[r2SCAN] CaGe2MgSi2 in R3m, Bi substitutional on Ge (BiGe) (site 2 of 2), 1 in 8: density of states within about 0.4 eV of the Fermi energy = 0.254 states/eV per atom
[RPBE] C3NbSi2 in P3m1, N substitutional on C (NC) (next to 1 Nb and 3 Si), 1 in 12: density of states within about 0.4 eV of the Fermi energy = 0.362 states/eV per atom